Q: What does r2SCAN give for LuHfN in P4/nmm?
A: The magnetic moment is 0.00 μB per atom.

Q: What does r2SCAN give for Li$_{2}$MnSn in P4/nmm?
A: The density is 4.49 g/cm³ and the cohesive energy is 2.76 eV/atom.

Q: What does r2SCAN give for Ca$_{2}$NiPt in Fm-3m?
A: The largest atomic moment is 0.49 μB, the magnetisation is 0.00 T, the size of the spin polarisation at Fermi level is 0.0 % and the lead of parallel spins over the best other order is 0.0 meV per magnetic atom.

Q: What does r²SCAN+rVV10 give for Rb$_{5}$InPb$_{8}$ in R-3m?
A: The formation energy is -0.30 eV per atom.

Task: estimate the r2SCAN result for MnCo$_{2}$B in Pna2$_{1}$.
Answer: calculated band gap 0.00 eV

Task: estimate the r2SCAN result for La$_{2}$Os$_{2}$O$_{11}$ in I4/mmm.
Answer: calculated least direct gap 0.63 eV

Q: What does r2SCAN give for ZrVB$_{4}$ in P6/mmm?
A: The magnetic moment is 0.00 μB per atom.

Q: What does RPBE give for LaZnSb in P4/nmm (compare: mixture)?
A: The volume in RPBE is 27.38 Å³ per atom and the formation energy in RPBE is -0.595 eV per atom.

Q: What does r2SCAN give for VFe$_{3}$N in P4/mmm?
A: The largest atomic moment is 2.77 μB, the magnetisation is 1.55 T, the size of the spin polarisation at Fermi level is 39 % and the lead of parallel spins over the best other order is 62 meV per magnetic atom.

Task: estimate the r²SCAN+U result for Mn2V3O8 in C2/m.
Answer: largest atomic moment 4.16 μB, magnetisation 1.06 T and lead of parallel spins over the best other order 3.7 meV per magnetic atom

Task: estimate the r²SCAN linear response, Monte Carlo result for Ni$_{2}$PdSe$_{3}$ in P6$_{3}$/mcm.
Answer: Néel temperature by linear response 402 K

Q: What does r2SCAN give for ordered FrBaSb$_{0.5}$As$_{0.5}$ in Pmma?
A: The formation energy is -0.94 eV per atom.

Task: estimate the r²SCAN+rVV10 result for TaSeS in R3m.
Answer: largest atomic moment 0.32 μB, magnetisation 0.13 T, size of the spin polarisation at Fermi level 48 % and lead of parallel spins over the best other order 1 meV per magnetic atom

Task: estimate the r²SCAN+rVV10 result for Cu2Cl3 in Imm2.
Answer: density 3.68 g/cm³, energy above competing phases 29 meV/atom, cohesive energy 3.16 eV/atom and states at Fermi level 0.78 per eV per atom

Task: estimate the r2SCAN result for Sr$_{3}$Fe$_{2}$RuO$_{8}$ in P4/mmm.
Answer: formation energy -2.23 eV per atom

Task: estimate the HSE06 result for RbUO$_{3}$Cl in P2$_{1}$/m.
Answer: calculated least direct gap 3.82 eV

Q: What does r²SCAN+rVV10 give for Tl$_{2}$PbTe$_{2}$ in Cm?
A: The magnetic moment is 0.00 μB per atom.

Q: What does r²SCAN+rVV10 give for NaLi$_{2}$Bi in Fm-3m?
A: The volume is 20.8 Å³ per atom.

Task: estimate the DD-r²SCANH with spin-orbit coupling result for LaTaO$_{4}$ in Cmc2$_{1}$.
Answer: calculated band gap 5.68 eV

Q: What does HSE06 give for Ag$_{2}$BaSiTe$_{4}$ in I-42m?
A: The volume is 32.4 Å³ per atom.

Q: What does PBE give for YPdPb in P-62m?
A: The density is 9.64 g/cm³, the cohesive energy is 4.34 eV/atom and the states at Fermi level is 0.34 per eV per atom.

Task: estimate the r2SCAN result for LaFeH$_{3}$ in Pm-3m.
Answer: magnetic moment 0.00 μB per atom

Task: estimate the HSE06 result for beta-Na$_{2}$S$_{2}$.
Answer: calculated least direct gap 2.34 eV

Task: estimate the PBE result for Ba$_{2}$SiO$_{3}$S in R-3m.
Answer: volume 22.7 Å³ per atom